DFT results

Task: estimate the r2SCAN molecular dynamics result for a recoiling Hf atom in HfO2 (monoclinic baddeleyite structure, axes a < b < c, β = 99°, bonded to 7 O, 192-atom cell at 0 K, kicked about 3° off [100], 33° from pointing at a bonded neighbour, on a line that passes 1.1 Å from the O atom 1.7 Å ahead, one trajectory after a recoil of 14.3 eV) (remark: may be off, as a trajectory didn't conserve energy well).
Answer: PKA displacement magnitude Δr(t = 8.04 fs) 0.31 angstrom, PKA displacement magnitude Δr(t = 14.18 fs) 0.53 angstrom, PKA displacement magnitude Δr(t = 21.07 fs) 0.75 angstrom, PKA displacement magnitude Δr(t = 28.29 fs) 0.95 angstrom, PKA displacement magnitude Δr(t = 43.29 fs) 1.26 angstrom and PKA displacement magnitude Δr(t = 62.04 fs) 1.53 angstrom

Task: estimate the r2SCAN molecular dynamics result for a recoiling N atom in Si3N4 (β-Si3N4 structure, off the threefold axes, bonded to 3 Si, 182-atom cell at 0 K, kicked about 3° off the line of one of its bonds, towards that neighbour, 3° from pointing at a bonded neighbour, 90° from the c axis, on a line that passes 0.1 Å from the Si atom 1.7 Å ahead, one trajectory after a recoil of 46.9 eV).
Answer: PKA displacement magnitude Δr(t = 293.87 fs) 0.03 angstrom

Q: What does r2SCAN molecular dynamics give for a recoiling Si atom in SiGe (space group F-43m) (bonded to 4 Ge, 144-atom cell at 0 K, kicked along [0.34 0.92 -1], 49° from pointing at a bonded neighbour, on a line that passes 1.0 Å from the Si atom 3.8 Å ahead, one trajectory after a recoil of 10.9 eV)?
A: The PKA displacement magnitude Δr(t = 415.38 fs) is 4.58 angstrom.

Q: What does r2SCAN molecular dynamics give for the Si recoil in cubic Si (space group Fd-3m) (144-atom simulation box at 0 K, one trajectory at recoil energy 20.6 eV, 4 bonded Si neighbours, knock-on along [1 0.28 0.54] at 26° to the direction towards one of them, Si atom 2.1 Å forward along the recoil axis and 1.0 Å off it)?
A: The PKA displacement magnitude Δr(t = 3.82 fs) is 0.45 angstrom, the PKA displacement magnitude Δr(t = 4.8 fs) is 0.56 angstrom, the PKA displacement magnitude Δr(t = 8.02 fs) is 0.89 angstrom, the PKA displacement magnitude Δr(t = 12.01 fs) is 1.20 angstrom, the PKA displacement magnitude Δr(t = 16.74 fs) is 1.48 angstrom and the PKA displacement magnitude Δr(t = 24.54 fs) is 1.91 angstrom.

Q: What does r2SCAN molecular dynamics give for the Al recoil in hexagonal AlN (space group P6<sub>3</sub>mc) (WZ, PKA coordinated by 4 N, 192 atoms, 0 K, [-0.51 0.89 -0.38 -1] recoil, 42° to a PKA→bonded neighbor vector, impact parameter b = 0.5 Å for N 4.3 Å downrange, single run, E<sub>PKA</sub> = 51.4 eV)?
A: The PKA displacement magnitude Δr(t = 3.52 fs) is 0.67 angstrom, the PKA displacement magnitude Δr(t = 4.72 fs) is 0.88 angstrom, the PKA displacement magnitude Δr(t = 7.21 fs) is 1.30 angstrom, the PKA displacement magnitude Δr(t = 10.57 fs) is 1.82 angstrom, the PKA displacement magnitude Δr(t = 15.88 fs) is 2.53 angstrom and the PKA displacement magnitude Δr(t = 23.79 fs) is 3.40 angstrom.

Task: estimate the r2SCAN molecular dynamics result for a recoiling O atom in Al2O3 (corundum structure, bonded to 4 Al, 190-atom cell at 0 K, kicked along [-0.57 1 -0.43 -0.25], 48° from pointing at a bonded neighbour, on a line that passes 1.1 Å from the O atom 4.5 Å ahead, one trajectory after a recoil of 32.6 eV).
Answer: PKA displacement magnitude Δr(t = 2.84 fs) 0.55 angstrom, PKA displacement magnitude Δr(t = 3.99 fs) 0.77 angstrom, PKA displacement magnitude Δr(t = 5.77 fs) 1.07 angstrom, PKA displacement magnitude Δr(t = 8.39 fs) 1.46 angstrom, PKA displacement magnitude Δr(t = 12.33 fs) 1.94 angstrom and PKA displacement magnitude Δr(t = 19.06 fs) 2.68 angstrom

Task: estimate the r2SCAN molecular dynamics result for the C recoil in hexagonal SiC (space group P6<sub>3</sub>mc) (4H polytype, on one of the polytype's inequivalent sites, bonded to 4 Si, 192-atom cell at 0 K, kicked about 3° off [11-20], 36° from pointing at a bonded neighbour, on a line that passes 0.2 Å from the C atom 3.1 Å ahead, one trajectory after a recoil of 20.6 eV).
Answer: PKA displacement magnitude Δr(t = 23.69 fs) 2.36 angstrom, PKA displacement magnitude Δr(t = 37.62 fs) 2.73 angstrom, PKA displacement magnitude Δr(t = 53.63 fs) 2.92 angstrom, PKA displacement magnitude Δr(t = 82.13 fs) 2.60 angstrom, PKA displacement magnitude Δr(t = 122.87 fs) 2.23 angstrom and PKA displacement magnitude Δr(t = 180.45 fs) 2.49 angstrom